Computed values

HSE06 run on TiCrSi₂C₄ (P3m1, trigonal) finished: lowest zone-center optical phonon frequency (negative if imaginary) = 87.13 cm^-1
PET-OMat-S (machine-learned potential) run on Pt₃Mo (Pmmn, orthorhombic), (100)-plane biaxial strain: -0.8% finished: lowest zone-center optical phonon frequency (negative if imaginary) = 77.16 cm^-1
PET-OMAD-S (machine-learned potential) run on Ga₂AlMo₃Sb₃ (Fmm2, orthorhombic), (100)-plane biaxial strain: -0.8% finished: lowest zone-center optical phonon frequency (negative if imaginary) = 104.7 cm^-1
PBEsol run on Pt3B (P6322) finished: lowest zone-center optical phonon frequency (negative if imaginary) = 46.17 cm^-1
PBEsol run on Ba4SeTe3 (Pmmm), -2.4% biaxial strain in the (001) plane finished: lowest zone-center optical phonon frequency (negative if imaginary) = 36.12 cm^-1, average electronic part of the relative permittivity = 6.262, zero-frequency electronic refractive index (directional average) = 2.502
PBEsol run on Ag₃CaSi₂ (P6/mmm, hexagonal) finished: lowest zone-center optical phonon frequency (negative if imaginary) = 53.85 cm^-1
LDA run on gamma-GeSe (P63mc) finished: lowest zone-center optical phonon frequency (negative if imaginary) = 22.74 cm^-1
r²SCAN+D3(BJ) run on IrLiSe₂ (R3̄m, rhombohedral) finished: lowest zone-center optical phonon frequency (negative if imaginary) = 123.2 cm^-1
PET-OMat-S (machine-learned potential) run on Al₂In₂N₃Sb (Pm, monoclinic), (100)-plane biaxial strain: +1.5% finished: lowest zone-center optical phonon frequency (negative if imaginary) = 65.91 cm^-1
r2SCAN run on CdCsSbCl₆ (P312, trigonal) finished: lowest zone-center optical phonon frequency (negative if imaginary) = 25.48 cm^-1, average electronic part of the relative permittivity = 2.883, zero-frequency electronic refractive index (directional average) = 1.698, extraordinary minus ordinary refractive index = -0.154
PET-MAD-S 1.6+D3(BJ) (machine-learned potential) run on RhScTe (F4̄3m, cubic), (001)-plane biaxial strain: +1.5% finished: lowest zone-center optical phonon frequency (negative if imaginary) = 172.2 cm^-1
r2SCAN run on Al₃GaBAs₅ (R3m, rhombohedral), (0001)-plane biaxial strain: -0.75% finished: lowest zone-center optical phonon frequency (negative if imaginary) = 51.80 cm^-1
PBEsol run on SrBaRbO₆I (R3, rhombohedral), keeping the CsBaSrO₆I lattice finished: lowest zone-center optical phonon frequency (negative if imaginary) = 85.13 cm^-1, average electronic part of the relative permittivity = 3.207, zero-frequency electronic refractive index (directional average) = 1.791, extraordinary minus ordinary refractive index = -0.073
rVV10 run on Ge3Si (Pmma), -1.5% biaxial strain in the (010) plane finished: lowest zone-center optical phonon frequency (negative if imaginary) = 67.11 cm^-1
PET-MAD-S 1.6 (machine-learned potential) run on Pb4Se2STe (Cm), +2% uniaxial strain along [001] finished: lowest zone-center optical phonon frequency (negative if imaginary) = 16.47 cm^-1
HSE06 run on Ag2Ga2S3Se (C2) finished: lowest zone-center optical phonon frequency (negative if imaginary) = 35.18 cm^-1